DFT results

Task: estimate the r2SCAN meta-GGA result for a Ga atom (bonded to 4 O at 1.80 to 1.87 Å) in low-density amorphous InGaZnO4 (5.53 g/cm³) (defect-free quenched configuration #3) (remark: such values missed their lab check; a learned potential made the glass).
Answer: C_Q(⁷¹Ga) 13.9 MHz and η (EFG) 0.41

Q: What does HSE06 on r²SCAN geometries give for a Ga atom (with a share of the trapped electrons; neighbours O at 1.88, 1.96 and 2.00 Å; nearest metal In at 2.77 Å; 4.32 Å from the defect) at an O vacancy holding one H (charge -1; as H on metal; the missing O was bonded to 1 In and 2 Zn; nearest metals Zn at 1.9 Å, Zn at 1.9 Å, In at 2.5 Å, Zn at 3.0 Å and Ga at 3.1 Å) in a-In–Ga–Zn–O with cation ratio In:Ga:Zn = 1:1:4 (remark: such values missed their lab check; a learned potential made the glass; metals trap two of the electrons, and in HSE06 such forms are almost never as stable as charge +1; includes a lasting rearrangement of the glass)?
A: The C_Q(⁷¹Ga) is -19.3 MHz and the η (EFG) is 0.65.